EAM (force field) predicts that Ni8PdPtFe2 (space group Pm) has a mean atomic volume of 11.5 Å³ per atom.
SevenNet-0 (machine-learned potential) predicts that ordered Nb3Al0.5In0.5 (space group Pm-3) has a bulk modulus K of 154 GPa.
GGA-PBE predicts that the Al2Cu3 (001) surface (space group C2/m) (slab thickness = 8.6 Å) has an electronic DOS in a window of about ±0.2 eV centered on the Fermi energy of 0.335 states/eV per atom.
PBE0@PBE predicts that the (11-20) surface of NaLaOSe (space group R3m) (16.0 Å film) has a theoretical energy gap of 3.25 eV.